DFT results

At the r2SCAN+rVV10 level, monoclinic Hf2SbSe6 in No. 12 shows an absolute value of the nuclear quadrupole coupling constant of antimony of 72.8 MHz and a frequency of the uppermost Sb NQR line of 21.8 MHz.

According to DFT (r2SCAN), orthorhombic Mg2Hf3Zr2 in No. 65 has an absolute value of the nuclear quadrupole coupling constant of zirconium of 6.35 MHz and a frequency of the uppermost Zr NQR line of 1.87 MHz.

According to r2SCAN+U, monoclinic Na2Cu(CO3)(SO4) in No. 11 has an absolute value of the nuclear quadrupole coupling constant of sulfur of 3.85 MHz and a frequency of the uppermost S NQR line of 2.14 MHz.

At the r2SCAN+rVV10 level, orthorhombic CsPd2Bi in No. 59 shows an absolute value of the nuclear quadrupole coupling constant of palladium of 76.3 MHz, a frequency of the uppermost Pd NQR line of 22.9 MHz, a bismuth electric field gradient (V_zz) of -9.26 ×10²¹ V/m², an asymmetry parameter of the electric field gradient at Bi of 0.83, an absolute value of the nuclear quadrupole coupling constant of bismuth of 94.5 MHz and a frequency of the uppermost Bi NQR line of 14.8 MHz.

According to r2SCAN+rVV10, C13H10ClNO in P21 has an absolute value of the nuclear quadrupole coupling constant of nitrogen of 3.40 MHz, a frequency of the uppermost N NQR line of 2.94 MHz, a chlorine electric field gradient (V_zz) of 34.3 ×10²¹ V/m², an asymmetry parameter of the electric field gradient at Cl of 0.12, an absolute value of the nuclear quadrupole coupling constant of chlorine of 67.8 MHz and a frequency of the uppermost Cl NQR line of 34.0 MHz.

At the DFT (r2SCAN) level, rhombohedral La6AsO12 in No. 148 shows an absolute value of the nuclear quadrupole coupling constant of arsenic of 11.3 MHz and a frequency of the uppermost As NQR line of 5.65 MHz.

At the DFT (r2SCAN) level, rhombohedral Ti2MoCo6Ni3 in No. 160 shows an absolute value of the nuclear quadrupole coupling constant of nickel of 8.66 MHz and a frequency of the uppermost Ni NQR line of 4.44 MHz.

At the DFT (r2SCAN) level, tetragonal LaCoGe3 in No. 107 shows an absolute value of the nuclear quadrupole coupling constant of cobalt of 30.3 MHz and a frequency of the uppermost Co NQR line of 6.48 MHz.